DFT results

We ran r2SCAN with HSE06 band edges on O vacancy in Cd2B2O5 (space group P-1) (site 2i at 0.27 0.7 0.06) (remark: further charges may be stable) and found that its (2+/0) defect level above the top of the valence band is 2.58 eV and its (2+/0) defect level below the bottom of the conduction band is 1.78 eV.